Computed values

Task: estimate the PBEsol result for UCoGeH₂ in P6₃/mmc.
Answer: density 11.39 g/cm³ and states at Fermi level 1.44 per eV per atom

Task: estimate the r2SCAN result for KY₂Th₆Al₁₄Te₂ in R-3m.
Answer: density 5.90 g/cm³, energy above competing phases 39 meV/atom, cohesive energy 4.64 eV/atom and states at Fermi level 0.34 per eV per atom

Q: What does PBEsol give for Ca₈GaGe₃ in Pm-3m?
A: The density is 2.76 g/cm³, the energy above competing phases is 81 meV/atom and the states at Fermi level is 0.75 per eV per atom.

Q: What does r2SCAN give for ZrNbN₂ in P4/nmm?
A: The density is 7.71 g/cm³, the energy above competing phases is 126 meV/atom, the cohesive energy is 6.94 eV/atom and the states at Fermi level is 0.37 per eV per atom.

Task: estimate the r2SCAN+rVV10 result for Sr₃Bi₄O₉ in P2₁/m.
Answer: density 7.08 g/cm³, energy above competing phases 28 meV/atom and cohesive energy 4.63 eV/atom

Task: estimate the r2SCAN result for W₄NiIr₃ in Amm2.
Answer: density 19.67 g/cm³, energy above competing phases 37 meV/atom, cohesive energy 7.44 eV/atom and states at Fermi level 0.51 per eV per atom

Q: What does r2SCAN+U give for CaNiO₃ in Pnma?
A: The density is 4.73 g/cm³, the energy above competing phases is 104 meV/atom and the states at Fermi level is 0.26 per eV per atom.

Task: estimate the r2SCAN+rVV10 result for LaAsS in P2₁/m.
Answer: density 5.68 g/cm³, energy above competing phases -102 meV/atom and cohesive energy 5.38 eV/atom